Simulation summary

Task: estimate the r2SCAN+D3(BJ)-ATM result for Cd2S4Th (space group Cmmm).
Answer: min. optical phonon freq. at Γ (imag. as negative) 24.77 cm^-1

Task: estimate the vdW-DF-C09 result for Al6TaTi (space group P4/mmm).
Answer: computed E_g 0.00 eV

Task: estimate the DFT-PBEsol result for PbSe2 (space group I4/mcm).
Answer: bulk modulus B 54 GPa

Task: estimate the hybrid DFT (HSE06) result for AgAuBa2O4 (space group C2/m) (remark: doubtful: the cell and its end members may not have kept one structure).
Answer: ΔH_mix relative to BaAuO2 (C2/m) and BaAgO2 (C2/m) 50.00 meV per atom

Q: What does EV93 give for CeFeGe3 (space group I4mm) (+2% axial strain in the [001] direction) (remark: doubtful: the average over energy may be far from the value at the Fermi level itself, and can even change the other way)?
A: The electronic density of states near the Fermi level (within about 0.2 eV) is 1.071 states/eV per atom.

Task: estimate the DFT (r2SCAN) result for CsRbKSb (space group F-43m).
Answer: min. optical phonon freq. at Γ (imag. as negative) 48.68 cm^-1

Q: What does rVV10 give for Br3INV (space group P-1)?
A: The atomic volume is 28.7 Å^3/atom.

Q: What does DFT-PBEsol give for PtTe (space group Cmcm)?
A: The cell parameter a is 4.222 Å, the lattice constant b is 7.327 Å, the c is 5.533 Å, the crystallographic density D_x is 12.52 g/cc, the nearest-neighbor distance averaged over all atoms is 2.785 Å and the average distance from Pt to its 8 nearest neighbors is 2.795 Å.